{"compound": "SnAu6Ag", "space_group": "P-6m2", "method": "r2SCAN meta-GGA", "mean Ag Bader volume [Å³]": 15.6, "mean Au Bader volume [Å³]": 18.8, "mean Sn Bader volume [Å³]": 16.4}
{"compound": "IrY7Br12", "space_group": "R-3", "method": "r²SCAN+rVV10", "mean Y Bader volume [Å³]": 16.1, "mean Ir Bader volume [Å³]": 39.9, "mean Br Bader volume [Å³]": 38.6}
{"compound": "PdTi2C", "space_group": "P6_3/mmc", "method": "r2SCAN meta-GGA", "mean Ti Bader volume [Å³]": 9.3, "mean Pd Bader volume [Å³]": 21.1, "mean C Bader volume [Å³]": 12.6}
{"compound": "Rh6SrSiSb3", "space_group": "P-6m2", "method": "r2SCAN meta-GGA", "mean Sr Bader volume [Å³]": 16.8, "mean Rh Bader volume [Å³]": 17.5, "mean Si Bader volume [Å³]": 10.3, "mean Sb Bader volume [Å³]": 19.7}
{"compound": "Pd3Ag13", "space_group": "Amm2", "method": "r2SCAN meta-GGA", "mean Pd Bader volume [Å³]": 17.3, "mean Ag Bader volume [Å³]": 16.6}
{"compound": "SrZrN2", "space_group": "I41/amd", "method": "r2SCAN meta-GGA", "mean Sr Bader volume [Å³]": 15.2, "mean Zr Bader volume [Å³]": 12.3, "mean N Bader volume [Å³]": 15.8}
{"compound": "MoNi4", "space_group": "I4/m", "method": "r2SCAN meta-GGA", "mean Mo Bader volume [Å³]": 12.8, "mean Ni Bader volume [Å³]": 11.0}
{"compound": "La3CuAl3", "space_group": "C2/m", "method": "r2SCAN meta-GGA", "mean La Bader volume [Å³]": 25.6, "mean Cu Bader volume [Å³]": 22.8, "mean Al Bader volume [Å³]": 24.6}
{"compound": "tetraarsenic tetrasulfide", "space_group": "C2/c", "method": "r²SCAN+rVV10", "mean As Bader volume [Å³]": 22.9, "mean S Bader volume [Å³]": 27.2}
{"compound": "MgLa2Ca", "space_group": "P4mm", "method": "r2SCAN meta-GGA", "mean Ca Bader volume [Å³]": 20.6, "mean La Bader volume [Å³]": 41.2, "mean Mg Bader volume [Å³]": 39.5}
{"compound": "Ga5CuHf", "space_group": "P4/mmm", "method": "r2SCAN meta-GGA", "mean Hf Bader volume [Å³]": 14.9, "mean Cu Bader volume [Å³]": 13.2, "mean Ga Bader volume [Å³]": 17.5}
{"compound": "GaCo4La2Ge3", "space_group": "P-4m2", "method": "r2SCAN meta-GGA", "mean La Bader volume [Å³]": 20.6, "mean Co Bader volume [Å³]": 14.9, "mean Ga Bader volume [Å³]": 15.9, "mean Ge Bader volume [Å³]": 18.9}
{"compound": "PaAg2Rb2Te4", "space_group": "C2/m", "method": "r²SCAN+rVV10", "mean Rb Bader volume [Å³]": 29.0, "mean Ag Bader volume [Å³]": 22.2, "mean Pa Bader volume [Å³]": 23.2, "mean Te Bader volume [Å³]": 43.7}
{"compound": "MgInGaF6", "space_group": "P312", "method": "r2SCAN meta-GGA", "mean Mg Bader volume [Å³]": 4.5, "mean In Bader volume [Å³]": 31.0, "mean Ga Bader volume [Å³]": 6.6, "mean F Bader volume [Å³]": 15.8}
{"compound": "Ca2Rh5Ga2Sb", "space_group": "P4/mbm", "method": "r2SCAN meta-GGA", "mean Ca Bader volume [Å³]": 12.4, "mean Rh Bader volume [Å³]": 20.1, "mean Ga Bader volume [Å³]": 12.6, "mean Sb Bader volume [Å³]": 19.6}
{"compound": "Sr2Au3In2", "space_group": "Cmcm", "method": "r2SCAN meta-GGA", "mean Sr Bader volume [Å³]": 19.9, "mean Au Bader volume [Å³]": 31.4, "mean In Bader volume [Å³]": 23.5}
{"compound": "HgReO4", "space_group": "P21/c", "method": "r²SCAN+rVV10", "mean Hg Bader volume [Å³]": 23.0, "mean Re Bader volume [Å³]": 11.6, "mean O Bader volume [Å³]": 15.9}
{"compound": "PtLaSi3", "space_group": "I4mm", "method": "r2SCAN meta-GGA", "mean La Bader volume [Å³]": 20.4, "mean Pt Bader volume [Å³]": 24.4, "mean Si Bader volume [Å³]": 15.7}
{"compound": "tetragonal lanthanum niobate", "method": "r2SCAN meta-GGA", "mean La Bader volume [Å³]": 17.6, "mean Nb Bader volume [Å³]": 10.3, "mean O Bader volume [Å³]": 14.3}
{"compound": "InZnMg6", "space_group": "P4/mmm", "method": "r2SCAN meta-GGA", "mean Mg Bader volume [Å³]": 11.8, "mean Zn Bader volume [Å³]": 44.1, "mean In Bader volume [Å³]": 52.9}
{"compound": "TlZnCrSe3", "space_group": "P21/m", "method": "r2SCAN meta-GGA", "mean Tl Bader volume [Å³]": 31.3, "mean Zn Bader volume [Å³]": 13.0, "mean Cr Bader volume [Å³]": 11.2, "mean Se Bader volume [Å³]": 30.1}
{"compound": "Au2ZrSc", "space_group": "Pm", "method": "r2SCAN meta-GGA", "mean Sc Bader volume [Å³]": 11.1, "mean Zr Bader volume [Å³]": 14.7, "mean Au Bader volume [Å³]": 27.5}
{"compound": "Co2Zr3Hf", "space_group": "Fmm2", "method": "r2SCAN meta-GGA", "mean Hf Bader volume [Å³]": 18.8, "mean Zr Bader volume [Å³]": 17.5, "mean Co Bader volume [Å³]": 19.7}
{"compound": "WNb14Sb", "space_group": "Cmmm", "method": "r2SCAN meta-GGA", "mean Nb Bader volume [Å³]": 17.5, "mean W Bader volume [Å³]": 21.0, "mean Sb Bader volume [Å³]": 23.0}